DFT-r2SCAN run on Mg₂Sc₂Ni (I4/mmm, tetragonal), +2% biaxial strain parallel to (001) finished: lowest optical phonon at the zone centre (negative if imaginary) = 112.5 cm⁻¹
r2SCAN+D3(BJ) run on GaSeH (P1, triclinic) finished: lowest optical phonon at the zone centre (negative if imaginary) = 43.76 cm⁻¹
DFT-HSE06 run on double perovskite NaLa₂TaO₆, +2.25% [010]/[100] shear strain finished: lowest optical phonon at the zone centre (negative if imaginary) = 59.03 cm⁻¹
DFT-r2SCAN run on CO₂ (C2, monoclinic), -3% biaxial strain parallel to (001) finished: lowest optical phonon at the zone centre (negative if imaginary) = 161.8 cm⁻¹, mean electronic relative permittivity = 2.711, long-wavelength refractive index (mean over directions) = 1.647 [expt.: unstrained CO2 (solid, Pa-3): refractive index 1.41 (at 589 nm)]
PET-OMat-S (machine-learned potential) run on Hf₂MoIn (P4/mmm, tetragonal) finished: lowest optical phonon at the zone centre (negative if imaginary) = 83.97 cm⁻¹
EAM (force field) run on NiAuAl₂ (P3m1, trigonal) (remark: doubtful: it relaxed to a cell whose proportions differ from the given one's by over 8%) finished: lowest optical phonon at the zone centre (negative if imaginary) = 61.99 cm⁻¹
DFT-PBEsol run on Heusler NbRu₂Al, +1% biaxial strain parallel to (001) finished: lowest optical phonon at the zone centre (negative if imaginary) = 194.7 cm⁻¹
DFT-PBEsol run on YNaSSe (Cmmm, orthorhombic) finished: lowest optical phonon at the zone centre (negative if imaginary) = 53.79 cm⁻¹, mean electronic relative permittivity = 6.508, long-wavelength refractive index (mean over directions) = 2.551
DFT-PBEsol run on Al₃As₂Sb (Imm2, orthorhombic), +1.5% biaxial strain parallel to (010) finished: lowest optical phonon at the zone centre (negative if imaginary) = 73.07 cm⁻¹, mean lattice thermal conductivity at 300 K = 34.02 W/(m K), mean lattice thermal conductivity at 300 K with a single isotope of each element = 34.52 W/(m K)
rVV10 run on ZrVI₆ (P3̄1m, trigonal), under 8 GPa pressure (remark: not the ground state) finished: lowest optical phonon at the zone centre (negative if imaginary) = 64.36 cm⁻¹
GAM run on In₆AlAs₆Sb (R3m, rhombohedral) finished: lowest optical phonon at the zone centre (negative if imaginary) = 22.76 cm⁻¹
SevenNet-l3i5 (machine-learned potential) run on CoGaSn (F4̄3m, cubic) finished: lowest optical phonon at the zone centre (negative if imaginary) = 126.0 cm⁻¹
DFT-r2SCAN run on MgLu₂GeO₆ (R3, rhombohedral), with the lattice vectors of MgIn₂GeO₆ finished: lowest optical phonon at the zone centre (negative if imaginary) = 129.5 cm⁻¹, mean electronic relative permittivity = 3.819, long-wavelength refractive index (mean over directions) = 1.954, birefringence (extraordinary less ordinary index) = -0.029
DFT-PBEsol run on KHf2N3 (P-3m1) finished: lowest optical phonon at the zone centre (negative if imaginary) = 70.44 cm⁻¹, mean electronic relative permittivity = 7.384, mean lattice thermal conductivity at 300 K = 15.42 W/(m K), lattice thermal conductivity across the c axis at 300 K = 21.09 W/(m K), lattice thermal conductivity along the c axis at 300 K = 4.079 W/(m K), mean lattice thermal conductivity at 300 K with a single isotope of each element = 15.90 W/(m K)
DFT-PBEsol run on ordered In₂Sb₀.₅As₂.₅ (Imm2, orthorhombic), with the lattice vectors of In₄GaAs₅ finished: lowest optical phonon at the zone centre (negative if imaginary) = -32.83 cm⁻¹
DFT-PBEsol run on MgCdZn₅S₇ (R3m, rhombohedral) finished: lowest optical phonon at the zone centre (negative if imaginary) = 28.20 cm⁻¹